Calculated properties

Crystal, System, Functional, Remark, ¹⁷O C_Q [MHz], Quadrupolar asymmetry parameter η_Q
low-density non-crystalline InGaZnO4 (mass density 5.24 g/cm³), "O atom (bonded to 2 In and 1 Zn; 3.57 Å from the defect) at an O vacancy (charge +2; the missing O was bonded to 1 In, 1 Ga and 1 Zn; nearest metals In at 2.3 Å, Zn at 2.4 Å, Ga at 2.8 Å, In at 3.1 Å and Ga at 3.4 Å)", r²SCAN, "such values missed their lab check; a learned potential made the glass; the sign means little, as η is near 1", 4.73, 0.92